formula & space group & system & theory & remark & result \\
\hline
TiVO3 & R3c & - & r²SCAN+U & - & elastic shear modulus 83 GPa; modulus of elasticity 217 GPa \\
Zn3BeTe4 & P3m1 & - & HSE06 with spin-orbit coupling & - & difference between the direct and fundamental band gaps (HSE06+SOC) 0.00 eV; HSE06 energy gap without minus with spin-orbit interaction 0.33 eV \\
HgTa2S4 & P1 & - & r²SCAN+rVV10 & - & ρ_calc 7.80 g cm⁻³; energy relative to competing phases 5 meV/atom; cohesive energy Ec 5.29 eV/atom; density of states at the Fermi energy 0.34 per eV per atom \\
Tl3PbAl7S13 & R3c & - & DD-r²SCANH with spin-orbit coupling & - & calculated energy gap 4.2 eV \\
Ca2In2O5 & Pnma & - & DFT-HSE06 & - & calculated direct gap Eg^dir 2.71 eV; ρ_calc 5.06 g cm⁻³; energy relative to competing phases 55 meV/atom \\
AgTa3V2O13 & R-3c & - & DFT-PBEsol & - & net magnetic moment μ 0.0 μB per atom \\
Ga2WN4 & R-3 & - & r²SCAN+rVV10 & - & net magnetic moment μ 0.0 μB per atom \\
rock-salt AgCl & Fm-3m & neutral Ag vacancy & r²SCAN+rVV10 & - & net moment change per monovacancy (ΔM_vac) 0.00 μ_B \\
Pd4AgHg3 & P4/mmm & - & DFT-r2SCAN & - & elastic shear modulus 38 GPa; modulus of elasticity 105 GPa \\
Ho2SiO4Te & Pbcm & - & DFT-r2SCAN & 4f moments left out & net magnetic moment μ 0.0 μB per atom \\
Ta2NiTeSe4 & Cmcm & - & r²SCAN+rVV10 & - & mean atomic volume 23 Å^3/atom \\
HgZn2BeTe4 & P-42m & - & G0W0 from r²SCAN (with r²SCAN's spin-orbit coupling added) & - & calculated G0W0+SOC direct band gap 1.72 eV; smallest vertical gap minus band gap by single-shot GW including spin-orbit effects 0.00 eV \\
Hg2CdBe3Te6 & C2 & - & r²SCAN+rVV10 & - & calculated energy gap 1.7 eV \\
CsGd2Ru6Si4As2 & I4/mmm & - & DFT-r2SCAN & - & mean surface energy of the equilibrium morphology 0.73 J/m^2; area fraction of the dominant facet family in the Wulff shape 70 %; flatness of the Wulff construction 5.01; elongation of the equilibrium morphology 1; equilibrium morphology sphericity 0.63; energy of formation of a 5 nm nanocrystal -0.636 eV/atom \\
Li3Y7Ge2S8 & P1 & - & the study of doping limits (r²SCAN, against HSE06's band edges) & - & depth of the n-type pinning level below the bottom of the conduction band -0.73 eV \\
Ba2LaReO6 & C2/m & - & DFT-r2SCAN & - & calculated energy gap 0.2 eV \\